Calculated properties

r²SCAN gives the Pd_Si–H_i complex in diamond cubic Si (net charge -1 e) (remark: such values missed their lab check; the ground state's spin is unsure; one k-point can split like atoms by about 0.3 eV; the frozen core may make Si's shifts 10 to 20% too large) an initial-state chemical shift of the silicon 2p binding energy, referenced to the perfect host, for the atom with the 3rd highest value among 3 distinct kinds located 4.1 Å from the centre of the defect of -0.45 eV, an initial-state ΔE_B(Si 2p) w.r.t. perfect crystal (one atom at r = 4.1 Å from defect center, 2nd highest value of 3 site types at this r) of -0.26 eV, an initial-state ΔE_B(Si 2p), defective minus perfect crystal, for a single atom 4.1 Å from the defect centre (highest signed value of 3 site types there) of -0.20 eV and a Si 2p ΔBE (initial state, defective minus perfect crystal, 2-atom average at 4.7 Å from the defect center) of -0.42 eV.